Calculated properties

Crystal; Symmetry; Theory; Volume [Å³/atom]
rhombohedral NaCa3RuO6; R-3c; DFT-r2SCAN; 12.4
orthorhombic V12IrGe3; Pmmm; DFT-r2SCAN; 13.3
YHf3N4; C2/m; DFT-r2SCAN; 12.2
ZrCuSiAs-type LaZnAsO; P4/nmm; DFT-r2SCAN; 19.0